At the SevenNet-l3i5 (machine-learned potential) level, trigonal C1 In1 Sc1 Ta1 [P3m1] (33% unlike-species pairs, P3m1 ordering) shows a formation energy from the elements of -0.58 eV atom⁻¹.